First-principles data

[M06-SX] ZrTi2Pd4Sb4 (#121) (remark: doubtful: it includes the strain energy of another functional's geometry): energy relative to the composition-weighted average of Zr3Pd4Sb4 and Ti3Pd4Sb4 in their I-42m forms = 10.51 meV/atom